Calculated properties

## AuPt [P6_3/mmc, No. 194]
r2SCAN results
formation energy: 0.0 eV per atom

## MnGe (manganese monogermanide) [P6/mmm, No. 191]
LDA results
remark: doubtful: it includes the strain energy of another functional's geometry
formation energy: -0.1 eV per atom

## ordered CuSbSe0.75S0.25Te [Pm, No. 6]
r2SCAN+D3(BJ) results
remark: doubtful: it includes the strain energy of another functional's geometry
formation energy: -0.1 eV per atom

## Mo8W3Nb [Cmmm, No. 65]
PET-OMAD-S (machine-learned potential) results
formation energy: 0.0 eV per atom

## Sn3Pd8 [C2/m, No. 12]
PET-OMat-S (machine-learned potential) results
formation energy: -0.5 eV per atom

## La2NSeF [C2/m, No. 12]
PET-MAD-S 1.6 (machine-learned potential) results
formation energy: -2.7 eV per atom

## Sn2NiCu2Au [C2/m, No. 12]
r2SCAN results
formation energy: -0.1 eV per atom

## SnZrHf2SeS7 [P1, No. 1]
r2SCAN+rVV10 results
formation energy: -1.5 eV per atom

## Ga4NP2As [Cm, No. 8]
PBEsol results
formation energy: -0.3 eV per atom

## ordered Ba0.5Sr0.5Al [Cmcm, No. 63]
mBEEF results
remark: doubtful: it includes the strain energy of another functional's geometry
formation energy: -0.3 eV per atom

## Fe5Si3 [Im-3m, No. 229]
mBEEF results
remark: doubtful: it includes the strain energy of another functional's geometry
formation energy: -0.3 eV per atom
measured: Fe5Si3 (P63/mcm): formation enthalpy = -245 kJ/mol (298 K)

## PtNiBaP3 [P2_1/c, No. 14]
r2SCAN results
remark: doubtful: it includes the strain energy of another functional's geometry
formation energy: -0.9 eV per atom

## Ba4GeTeIBr [P2/m]
SCAN results
remark: doubtful: it includes the strain energy of another functional's geometry
formation energy: -1.7 eV per atom

## MgZnS2 [Pmn21]
PET-OMAD-S (machine-learned potential) results
formation energy: -1.1 eV per atom

## ordered InP0.5Sb0.5 [P-3m1, No. 164]
PET-OMat-S (machine-learned potential) results
formation energy: 0.0 eV per atom

## BiAgBaSe3 [P2_1/m, No. 11]
SCAN+rVV10 results
remark: doubtful: it includes the strain energy of another functional's geometry
formation energy: -0.9 eV per atom

## NaMnCl3 (sodium manganese trichloride) [R-3, No. 148]
HSE06 results
remark: doubtful: it includes the strain energy of another functional's geometry
formation energy: -1.7 eV per atom
measured: formation enthalpy = -1.86 eV/atom (298 K, solution calorimetry)

## CoLaC2 [Cc, No. 9]
SCAN results
remark: doubtful: it includes the strain energy of another functional's geometry
formation energy: -0.4 eV per atom

## MgCaLiNaBr6 [R3, No. 146]
PBEsol results
formation energy: -1.8 eV per atom

## Ni2WTiSi2 [P2_1/m, No. 11]
OFR2 results
remark: doubtful: it includes the strain energy of another functional's geometry
formation energy: -0.6 eV per atom

## SnAl3V12 [Fm-3, No. 202]
OFR2 results
remark: doubtful: it includes the strain energy of another functional's geometry
formation energy: -0.1 eV per atom

## Pt4ZnAl3 [I4/mmm]
PET-MAD-S 1.6 (machine-learned potential) results
formation energy: -0.9 eV per atom

## Bi6Sn3CeLa2 [C2/m, No. 12]
PET-OMat-S (machine-learned potential) results
formation energy: -0.5 eV per atom

## PbGeSn4S4TeSe [Cm, No. 8]
OFR2 results
remark: doubtful: it includes the strain energy of another functional's geometry
formation energy: -0.4 eV per atom